DFT results

| crystal | space group | functional | result |
|---|---|---|---|
| Sr2In | P-62m | r2SCAN | nearest-neighbour bond length d(Sr–In) 3.43 Å |
| Ca2InBi4 | I4/mmm | r2SCAN+rVV10 | Bi–Bi nearest-neighbor distance 3.39 Å; nearest-neighbour bond length d(Ca–In) 3.39 Å |
| NaCaNpBr6 | P-31c | r2SCAN+U | nearest-neighbour bond length d(Ca–Br) 2.89 Å; nearest-neighbour bond length d(Np–Br) 2.92 Å; nearest-neighbour bond length d(Na–Br) 3.04 Å |
| Cu3TaTeSe2S | Cm | r2SCAN | nearest-neighbour bond length d(Ta–S) 2.31 Å; nearest-neighbour bond length d(Cu–S) 2.33 Å; nearest-neighbour bond length d(Ta–Se) 2.44 Å; nearest-neighbour bond length d(Cu–Te) 2.60 Å |
| Sc3MgC | Pm-3m | r2SCAN | nearest-neighbour bond length d(Sc–C) 2.30 Å; nearest-neighbour bond length d(Sc–Mg) 3.26 Å |
| Hf2NiGe | P21/m | r2SCAN | nearest-neighbour bond length d(Ni–Ge) 2.43 Å; nearest-neighbour bond length d(Hf–Ni) 2.64 Å |
| La3Mg11 | Immm | r2SCAN | Mg–Mg nearest-neighbor distance 2.88 Å; nearest-neighbour bond length d(La–Mg) 3.49 Å |
| Cu2CoGeSe4 | I-4 | r2SCAN | nearest-neighbour bond length d(Co–Se) 2.39 Å; nearest-neighbour bond length d(Cu–Se) 2.39 Å; nearest-neighbour bond length d(Ge–Se) 2.42 Å |